Simulation summary

formula, space group, case, functional, result
BaMg2Si2, I4/mmm, "(100) surface, 9.2 Å film", HSEsol, calculated bandgap 0.00 eV
CoPt3, Pm-3m, "Cr dopant on a Co site, 1 in 8", DFT (PBEsol), D(E) averaged from about 0.4 eV below to about 0.4 eV above EF 1.340 states/eV per atom; spin polarization P close to the Fermi level -35.78 %; largest local spin magnetic moment μ_spin 2.482 μB